Computed values

The reaction O-[C5H13O2Si]* + MoF6 → O-MoF5* + [C5H13O2Si]F at a full inhibitor layer of trimethoxy(propyl)silane (bound by Si(nPr)(OMe)3 + H* → SiC5H13O2* + CH4O; 2.8 per nm²) on amorphous SiO₂ with 4.1 OH/nm² (1.45 nm² surface unit cell) was studied in r²SCAN+rVV10 (remark: not checked against measurements; an unconfirmed saddle; one patch of a glass that a learned potential made; the slab has a lower form), where its transition-state energy referenced to the reactants at infinite separation equals 0.95 eV and its energy barrier with respect to the adsorbed state equals 1.27 eV.